Simulation summary

r2SCAN+rVV10 run on slab model of the monoclinic Hf0.5Zr0.5O2 (010) surface (P21/c, free-standing, 6 cation layers), Hf and Zr ordered in alternating planes, 2 × (O → NH) per face per 27 Å² surface cell (remark: not checked against measurements) finished: mean cation Bader charge Q_B in cation layer 1 from the surface, averaged over the upper and lower faces = 2.55 e, mean cation Bader charge Q_B in cation layer 2 from the surface, averaged over the upper and lower faces = 2.62 e, mean cation Bader charge Q_B in cation layer 3 from the surface, averaged over the upper and lower faces = 2.66 e